First-principles data

Compound, Symmetry, Theory, Lowest optical phonon frequency at Γ (imaginary shown as negative) [cm⁻¹]
monoclinic BaSbSe₂F, "P2₁/c, no. 14", SevenNet-0+D3(BJ) (machine-learned potential), 14.17